First-principles data

Compound & Symmetry & Case & Theory & Remark & Result \\
\hline
hydroxylated (-111) surface of monoclinic HfO2 with 2.3 terminal OH/nm² and 2.3 bridging OH/nm² & - & band of the bend of OH bonded to two Hf (the 2nd highest in wavenumber of 3 such; one mode per cell) at the reacting site after the step O-H* + MoO2Cl2 → O-MoO2Cl* + HCl, 1.3 nm² supercell & DFT-PBEsol & such values missed their lab check in r2SCAN+rVV10; the product may have lower forms & ν̃_harm 886 1/cm \\
silicon & - & (H_i + C_i) complex, charge 0, C1 symmetry, local vibrational mode: the 5th highest of 7 & DFT-r2SCAN & - & ν_harm 725 1/cm; harmonic LVM frequency (defect carbon as ¹³C instead of ¹²C) 706 1/cm \\
alpha-quartz silica & P3221 & (V_O + P_Si) complex, charge +1, C1 symmetry, local vibrational mode: the only one, mainly a stretch of O-P, in a phonon gap & DFT-r2SCAN & its lab check passed, but had no case like this & ν_harm 1015 1/cm; harmonic vibrational frequency with ¹⁸O substituted for ¹⁶O at an O site 1.56 Å from the defect P atom 986 1/cm \\
GaN(10-10) surface with each top-layer Ga capped by one OH and each top-layer N by one H & - & band of the antisymmetric Ga-N stretch of NH bonded to three Ga (mixed with the skeletal bend at NH bonded to three Ga; skeletal bend at Ga bonded to three N and O; 11 modes per cell), 1.0 nm² supercell & r²SCAN+rVV10 & less sure, as it couples to atoms that were held & intensity-weighted average harmonic wavenumber 597 1/cm; ω_harm (D in place of H) 553 1/cm \\
α-alumina & R-3c & (H_i + Ga_Al) complex, charge +1, C1 symmetry, local vibrational mode: the 2nd highest of 3, a bend or wag of H across its bond to O & HSE06 at r²SCAN's lattice & - & ν_harm 1281 1/cm \\
beta-silicon nitride & P63/m & (Mg_Si + C_Si) complex, charge -2, C1 symmetry, local vibrational mode: the highest of 3 found about its light atoms, mainly a stretch of N-C & PBEsol at r²SCAN's lattice & further local modes may be missing & ν_harm 1424 1/cm \\
zinc-blende ZnS & F-43m & Na on Zn's site next to interstitial H, charge 0, C3v symmetry, local vibrational mode: the highest of 8, mainly a stretch of S-H & RPBE at r²SCAN's lattice & - & vibrational wavenumber in the harmonic approximation using a cell with 64 sites and a single k point 2558 1/cm \\
hafnium silicate & I41/amd & F_O, charge +1, Cs symmetry, local vibrational mode: the only one, mainly a stretch of Si-F, in a phonon gap & PBEsol at r²SCAN's lattice & its lab check passed, but had no case like this; may lie within the host's longitudinal optical band & ν_harm 682 1/cm \\
gaseous SbO2Br⁻ & - & doublet, anion of: bromodioxoantimony & ωB97X-D3(BJ) & - & harmonic vibrational frequency of mode 1 of 6 (ascending order) 137 1/cm; harmonic vibrational frequency of mode 2 of 6 (ascending order) 154 1/cm; harmonic vibrational frequency of mode 3 of 6 (ascending order) 214 1/cm; harmonic vibrational frequency of mode 4 of 6 (ascending order) 237 1/cm; harmonic vibrational frequency of mode 5 of 6 (ascending order) 732 1/cm; harmonic vibrational frequency of mode 6 of 6 (ascending order) 772 1/cm \\
otherwise H-terminated Ge(110) & - & band of the Ge-H stretch of GeH bonded to three Ge (one mode per cell) at the reacting site before the step AsH3(g) → AsH2* + H* (at two bonded surface atoms (bare Ge and bare Ge)), 1.4 nm² supercell & DFT-PBEsol & - & ν̃_harm 1958 1/cm \\
cubic Y2O3 & Ia-3 & Hf on Y's site next to N on O's site, charge +1, C1 symmetry, local vibrational mode: the only one, mainly a stretch of Hf-N & RPBE at r²SCAN's lattice & its lab check passed, but had no case like this; may lie within the host's longitudinal optical band & ν_harm 635 1/cm \\
aluminum nitride & - & Al_i, charge +1, Cs symmetry, local vibrational mode: the only one, mostly of atoms other than the defect's Al & RPBE at r²SCAN's lattice & may lie within the host's longitudinal optical band & harmonic mode frequency ω at a supercell size of 72 sites 883 1/cm \\
H-covered In0.5Ga0.5P(001)-2×2 & - & band of the bend of PH bonded to Ga, In and P (the lower in wavenumber of 2 such; one mode per cell) at the reacting site before the step PH3(g) + H* → PH2* + H2(g) (at a surface P atom; with one H on each dimer), 1.3 nm² cell & rev-vdW-DF2 & - & ν̃_harm 569 1/cm \\
4H-SiC & P63mc & Si on C's site next to interstitial F, 4H polytype, charge +1, Cs symmetry, local vibrational mode: the 2nd highest of 2, in a phonon gap & PBEsol at r²SCAN's lattice & its lab check passed, but had no case like this & ν_harm 656 1/cm \\
Si0.25Ge0.75(001) slab with 2×1 reconstruction and H passivation of the remaining surface sites & - & band of the umbrella of GeH3 bonded to Si (2 modes per cell) at the reacting site after the step Ge2H6(g) → GeH3* + GeH3* (at the two atoms of one dimer (bare Si and bare Si)), 2.5 nm² supercell & rev-vdW-DF2 & the product may have lower forms & intensity-weighted average harmonic wavenumber 744 1/cm \\
clean Si0.5Ge0.5(001)-2×1 & - & band of the symmetric Si-Cl stretch of Cl bonded to Si (mixed with the Si-Si stretch of SiH bonded to two Cl and Si; one mode per cell) at the reacting site after the step SiH2Cl2(g) → SiHCl2* + H* (at the two atoms of one dimer (bare Si and bare Si)), 2.5 nm² supercell & DFT-PBEsol & the product may have lower forms & ν̃_harm 521 1/cm \\